With DFT-r2SCAN, we obtain for Pt2HoSi (010) (Pnma) (outermost layer half a layer of Pt, subsurface HoSi) a WF of 4.0 eV. With DFT-r2SCAN, we obtain for the (011) surface of ZrTi (Amm2) (ending in Ti over Zr and, on the other side, ending in Zr over Ti) a mean surface excess energy per unit area of 1.92 J/m2 and a mean direction-averaged surface stress (tensile positive) of 1.6 N/m.